First-principles data

- PdPtAu in P3m1: DFT (r2SCAN) mean Bader basin volume V_Bader of Pd 14.8 Å³, mean Bader basin volume V_Bader of Pt 16.5 Å³, mean Bader basin volume V_Bader of Au 16.4 Å³
- MgGa4Al4 in I4/mmm, No. 139: DFT (r2SCAN) mean Bader basin volume V_Bader of Mg 6.0 Å³, mean Bader basin volume V_Bader of Ga 20.1 Å³, mean Bader basin volume V_Bader of Al 16.7 Å³
- Y2Co2Zn3 in C2/m, No. 12: DFT (r2SCAN) mean Bader basin volume V_Bader of Y 15.9 Å³, mean Bader basin volume V_Bader of Co 18.3 Å³, mean Bader basin volume V_Bader of Zn 17.9 Å³
- TiIr4Zn2Sn in P4/mmm: DFT (r2SCAN) mean Bader basin volume V_Bader of Ti 8.5 Å³, mean Bader basin volume V_Bader of Ir 18.8 Å³, mean Bader basin volume V_Bader of Zn 10.1 Å³, mean Bader basin volume V_Bader of Sn 13.4 Å³
- Y2MgIrO6 in P21/c, No. 14: DFT (r2SCAN) mean Bader basin volume V_Bader of Y 12.0 Å³, mean Bader basin volume V_Bader of Mg 4.4 Å³, mean Bader basin volume V_Bader of Ir 12.0 Å³, mean Bader basin volume V_Bader of O 12.3 Å³
- Li6Ce2UN6 in P-31m: DFT (r2SCAN) mean Bader basin volume V_Bader of Li 3.3 Å³, mean Bader basin volume V_Bader of Ce 17.5 Å³, mean Bader basin volume V_Bader of U 16.3 Å³, mean Bader basin volume V_Bader of N 18.3 Å³
- K3NaMg2Pb2 in Pm, No. 6: DFT (r2SCAN) mean Bader basin volume V_Bader of K 26.5 Å³, mean Bader basin volume V_Bader of Na 14.9 Å³, mean Bader basin volume V_Bader of Mg 21.3 Å³, mean Bader basin volume V_Bader of Pb 83.5 Å³
- Fr4BrCl3 in Cmmm: r2SCAN+rVV10 mean Bader basin volume V_Bader of Fr 45.4 Å³, mean Bader basin volume V_Bader of Br 46.9 Å³, mean Bader basin volume V_Bader of Cl 40.1 Å³
- AgGaGe2Se6 in Cc: r2SCAN+rVV10 mean Bader basin volume V_Bader of Ag 24.1 Å³, mean Bader basin volume V_Bader of Ga 14.1 Å³, mean Bader basin volume V_Bader of Ge 15.1 Å³, mean Bader basin volume V_Bader of Se 32.3 Å³
- MgTa2Pt9 in P4/mmm: DFT (r2SCAN) mean Bader basin volume V_Bader of Mg 5.2 Å³, mean Bader basin volume V_Bader of Ta 11.6 Å³, mean Bader basin volume V_Bader of Pt 17.5 Å³
- C16H28MnN10O10 in P-1, No. 2: r2SCAN+rVV10 mean Bader basin volume V_Bader of Mn 10.2 Å³, mean Bader basin volume V_Bader of C 9.0 Å³, mean Bader basin volume V_Bader of O 18.1 Å³, mean Bader basin volume V_Bader of N 12.5 Å³, mean Bader basin volume V_Bader of H 4.2 Å³
- Mg3In2Ga in Cmmm, No. 65: DFT (r2SCAN) mean Bader basin volume V_Bader of Mg 7.7 Å³, mean Bader basin volume V_Bader of In 36.1 Å³, mean Bader basin volume V_Bader of Ga 32.7 Å³